First-principles data

Calculations on Cd substituting for In in In2GaP2Sb (space group I-4m2) (1 in 10) with DFT (PBEsol) yield a substitution energy of 0.27 eV. Calculations on a neutral indium-site vacancy (VIn) (site 2 of 2) in trigonal InGaAlSb3 (space group P3m1, #156) (cell size N_atoms = 36) with PBEsol0 yield a calculated gap between filled and empty levels of 0.000 eV. With DFT (PBEsol), we obtain for V9Mo (space group C2/m) a density of states within about 0.4 eV of the Fermi level of 1.459 states/eV per atom. With DFT (PBEsol), we obtain for the (100) tetragonal RbLiSe surface (space group P4/nmm, #129) (t_film = 16.0 Å) a mean distance to the nearest neighbour of 2.830 Å, a distance between the film's outermost nuclei of 13.99 Å and a shortest distance between two atoms of 2.495 Å. With vdW-DF-cx, we obtain for the (11-20) surface of Hf2Te3 (space group R-3) (10.3 Å film) a density of states within about 0.2 eV of the Fermi level of 0.472 states/eV per atom. With DFT (r2SCAN), we obtain for ruthenium incorporated on the rhodium sublattice (RuRh) (site 1 of 2) in monoclinic Rh3Ni2CuAl6 (space group C2/m, #12) (sublattice concentration 1/9) a substitution energy of 0.47 eV. With DFT-LDA, we obtain for arsenic incorporated on the tin sublattice (AsSn) (next to 2 Ge and 2 Sn) in orthorhombic ordered Si0.5Ge0.25Sn0.25 (space group Pmm2, #25) (sublattice concentration 1/8) a density of states within about 0.4 eV of the Fermi level of 0.158 states/eV per atom. With DFT-LDA, we obtain for tin incorporated on the phosphorus sublattice (SnP) in tetragonal LiZnPO4 (space group I-4, #82) (sublattice concentration 1/5) (remark: doubtful: it includes the strain energy of another functional's geometry) a substitution energy of 7.07 eV. Calculations on the (100) monoclinic V9Ir surface (space group C2/m, #12) (t_film = 12.0 Å) with DFT (r2SCAN) yield a mean distance to the nearest neighbour of 2.460 Å, a distance between the film's outermost nuclei of 10.62 Å and a shortest distance between two atoms of 2.358 Å. With DFT (r2SCAN), we obtain for tetragonal Ba2MgS2I2 (space group I4/mmm, #139) a bulk modulus of 34 GPa. With MS1, we obtain for P substituting for C (next to 6 Hf) in Hf2Nb2WC5 (space group R3m) (1 in 20) a density of states within about 0.4 eV of the Fermi level of 0.268 states/eV per atom. With DFT (r2SCAN), we obtain for Na2FeBr4 (space group Cmmm) a largest spin moment on one atom of 3.632 μB. Calculations on zinc incorporated on the indium sublattice (ZnIn) (site 1 of 3) in cubic Au4In7Bi (space group P-43m, #215) (sublattice concentration 1/14) with vdW-DF2 yield a density of states within about 0.4 eV of the Fermi level of 0.333 states/eV per atom. Calculations on a neutral oxygen-site vacancy (VO) (site 5 of 5) in monoclinic Ba2OsHO6 (space group Cm, #8) (cell size N_atoms = 30) with DFT (PBEsol) (remark: not the ground state; doubtful: the cell isn't fully relaxed) yield a net spin moment of the cell of 4.994 μB and a largest spin moment on one atom of 0.774 μB. Calculations on monoclinic ZnSbI (space group P21/m, #11) with mTASK yield a median energy of the optical transitions of 5.182 eV. With DFT (r2SCAN), we obtain for BaSrIn2P2 (space group Imma) a volume of 31.2 Å³ per atom. Calculations on USbBi (space group P4/nmm) with DFT (PBEsol) yield a density of states within about 0.4 eV of the Fermi level of 2.265 states/eV per atom, a spin polarisation near the Fermi level of 77.12 % and a largest spin moment on one atom of 1.944 μB. With hybrid DFT (HSE06), we obtain for tetragonal Sc5RhAg4 (space group P4/mmm, #123) a calculated band gap of 0.00 eV. With HSE12s, we obtain for silicon incorporated on the aluminum sublattice (SiAl) (6-fold site) in trigonal Cu2Al3 (space group P-3m1, #164) (sublattice concentration 1/18) a density of states within about 0.4 eV of the Fermi level of 0.235 states/eV per atom. Calculations on the (001) monoclinic AgPbAsS3 surface (space group P21/c, #14) (t_film = 7.2 Å) with hybrid DFT (HSE06) yield an electron affinity of 3.36 eV. Calculations on gold incorporated on the tin sublattice (AuSn) in orthorhombic Cd2SnO4 (sublattice concentration 1/4) with PBEsol+U (remark: doubtful) yield a net spin moment of the cell of 0.438 μB and a largest spin moment on one atom of 0.156 μB. With DFT (PBEsol), we obtain for the (100) surface of Mg2ZnN2 (space group C2/m) (4.6 Å film) a surface energy of 1.60 J/m². Calculations on the (100) orthorhombic Rh2InP surface (space group Pmmn, #59) (t_film = 3.5 Å) with DFT-LDA yield a work function of 4.61 eV. With hybrid DFT (HSE06), we obtain for the (010) surface of In3NAsSb (space group Cm) (4.1 Å film) a calculated smallest direct gap of 2.376 eV.